DD-PBE0 on HSE06 geometries run on diamond-cubic Ge, cobalt at a substitutional site (Co(Ge)), at the measured lattice, charge -1, spin 1, about C3v symmetry, nucleus: Ge with 4 Ge at 2.44 to 2.46 Å, 3.98 Å from the atom with the most spin, mean of 6 alike (remark: a mean over unlike nuclei or directions; sensitive to the k-mesh; the isotropic part lacks core polarization) finished: isotropic ⁷³Ge hyperfine coupling a = -7.31 MHz, axial ⁷³Ge hyperfine coupling b (A∥ = a + 2b) = -0.46 MHz
DD-PBE0 on HSE06 geometries run on zinc-blende SiGe (F-43m), Co on Si's site, an ordered alloy, charge 0, spin 1/2, about C3v symmetry, nucleus: Ge with 4 Si at 2.39 to 2.40 Å, 6.05 Å from the atom with the most spin, mean of 3 alike (remark: may be spin-contaminated; the isotropic part lacks core polarization) finished: isotropic ⁷³Ge hyperfine coupling a = -6.19 MHz, axial ⁷³Ge hyperfine coupling b (A∥ = a + 2b) = -0.90 MHz
hybrid DFT (HSE06) run on rutile GeO₂ (P4₂/mnm), mercury at the germanium position (Hg(Ge)), charge -1, spin 1/2, about D2h symmetry, nucleus: Ge with 6 O at 1.86 to 1.91 Å, 5.77 Å from the atom with the most spin, mean of 2 alike (remark: the isotropic part lacks core polarization) finished: isotropic ⁷³Ge hyperfine coupling a = 0.84 MHz, axial ⁷³Ge hyperfine coupling b (A∥ = a + 2b) = -0.03 MHz
DD-PBE0 on HSE06 geometries run on cubic Y2O3 (Ia-3), Al on Y's site next to Ge on Y's site, charge 0, spin 1/2, on the Y site with 6 O at a mean 2.28 Å and the Y site with 6 O at a mean 2.28 Å, about C1 symmetry, nucleus: Ge with 3 O at 1.82 to 1.89 Å, part of the defect and with the most spin (remark: this charge is never the stable one; the isotropic part lacks core polarization) finished: isotropic ⁷³Ge hyperfine coupling a = -814 MHz, axial ⁷³Ge hyperfine coupling b (A∥ = a + 2b) = -17.1 MHz
DD-PBE0 on HSE06 geometries run on wurtzite AlN (P6₃mc), zinc at the aluminum position adjacent to germanium at the aluminum position (Zn(Al)–Ge(Al)), charge -1, spin 1/2, about C1 symmetry, nucleus: Ge with 4 N at 1.90 to 2.00 Å, part of the defect and with the most spin (remark: this charge is never the stable one; the isotropic part lacks core polarization) finished: isotropic ⁷³Ge hyperfine coupling a = -516 MHz, axial ⁷³Ge hyperfine coupling b (A∥ = a + 2b) = -9.15 MHz
hybrid DFT (HSE06) run on diamond (C), oxygen at a substitutional site adjacent to germanium at a substitutional site (O(C)–Ge(C)), charge -1, spin 1/2, about C1 symmetry, nucleus: Ge with 1 O at 1.71 Å and 4 C at 1.81 to 2.24 Å, part of the defect, 2.57 Å from the atom with the most spin (remark: the isotropic part lacks core polarization) finished: isotropic ⁷³Ge hyperfine coupling a = 6.09 MHz, axial ⁷³Ge hyperfine coupling b (A∥ = a + 2b) = 0.41 MHz
r²SCAN on HSE06 geometries run on hexagonal La2O3 (P-3m1), Ge on La's site next to Ge on La's site, charge -1, spin 1/2, about C1 symmetry, nucleus: Ge with 3 O at 1.78 to 1.82 Å, part of the defect and with the most spin (remark: this charge is never the stable one; the isotropic part lacks core polarization) finished: isotropic ⁷³Ge hyperfine coupling a = -502 MHz, axial ⁷³Ge hyperfine coupling b (A∥ = a + 2b) = -18.9 MHz
r²SCAN on HSE06 geometries run on α-quartz SiO₂, sodium at an interstitial site adjacent to germanium at the silicon position (Naᵢ–Ge(Si)), charge 0, spin 1/2, about C1 symmetry, nucleus: Ge with 4 O at 1.82 to 1.91 Å, part of the defect and with the most spin (remark: this charge is never the stable one; the isotropic part lacks core polarization) finished: isotropic ⁷³Ge hyperfine coupling a = -751 MHz, axial ⁷³Ge hyperfine coupling b (A∥ = a + 2b) = -13.7 MHz